orthorhombic GeO2 (germania) (Ima2, No. 46), Cu_i× defect, germanium-rich, 36 atoms/cell
functional: DFT (r2SCAN)
formation enthalpy: 2.62 eV

monoclinic CaMg3Mo4O16 (C2, No. 5)
functional: DFT (r2SCAN)
V/N: 11.4 A^3/atom